First-principles data

With SevenNet-0 (machine-learned potential), we obtain for the Ag2PdO2 (010) surface (space group #71) (9.0-Å-thick slab) a surface energy of 0.53 J/m².
Calculations on the (010) surface of AgSn2As3 (space group Cc) (6.4 Å film) with HISS (remark: doubtful: the gap is so narrow that the bands may be crossed or inverted) yield a calculated smallest direct gap of 0.667 eV.
Calculations on the (100) surface of FrAsSe3 (space group P21) (4.9 Å film) with r²SCAN yield an ionization potential of 4.53 eV.
Calculations on the (010) surface of V5Ge (space group Cmmm) (6.1 Å film) with r2SCAN-L yield a work function of 4.93 eV.
Calculations on the VNbO4 (100) surface (space group #35) (6.6-Å-thick slab) with r2SCAN+SOC (remark: doubtful: it includes the strain energy of another functional's geometry) yield a surface energy of 0.74 J/m².
Calculations on ScTaC2 (space group #59) with r²SCAN yield a density of states within about 0.4 eV of the Fermi level of 0.135 states/eV per atom.
Calculations on Y3LuSc4In4O2 (space group #38) with r²SCAN yield a calculated band gap of 0.00 eV.
With BEEF-vdW, we obtain for Fe2IrCo2NiGa2 (space group #115) a density of states within about 0.4 eV of the Fermi level of 0.633 states/eV per atom, a spin polarisation near the Fermi level of -45.24 % and a largest spin moment on one atom of 2.778 μB.
Calculations on a bromine-on-tellurium substitution (next to 3 Ca, 1 La and 2 Y) in Ca4LaY3Te8 (space group #166) (on 1 of 16 sublattice sites) with PBEsol yield a density of states within about 0.4 eV of the Fermi level of 0.454 states/eV per atom.
With r²SCAN, we obtain for the RhCo2Ni (110) surface (space group #99) (7.2-Å-thick slab) a surface energy of 2.33 J/m².
Calculations on the TiNi3Zn2 (10-10) surface (space group #164) (10.6-Å-thick slab) with r2SCAN+rVV10 yield a density of states within about 0.2 eV of the Fermi level of 0.668 states/eV per atom.
Calculations on the InAl2P2As (010) surface (space group #8) (10.0-Å-thick slab) with MVS yield an electron affinity of 4.36 eV.
Calculations on a germanium-on-aluminum substitution (site 2 of 5) in In3Al5N6P2 (space group #156) (on 1 of 15 sublattice sites) with PBEsol yield a density of states within about 0.4 eV of the Fermi level of 0.100 states/eV per atom.
With HSE06, we obtain for a lead-on-tantalum substitution in Ta2NbIn2Se6 (space group #5) (on 1 of 6 sublattice sites) (remark: doubtful: the cells may differ in a second way, such as a distortion that only some of them made, so their differences needn't come from the stated change) a substitution energy of 3.56 eV.
Calculations on NbIr2Cu (space group #139) with PET-OMAD-S (machine-learned potential) yield a volume of 14.2 Å³ per atom.
With SG4, we obtain for half-Heusler ZrRuSb a density of states within about 0.4 eV of the Fermi level of 1.106 states/eV per atom.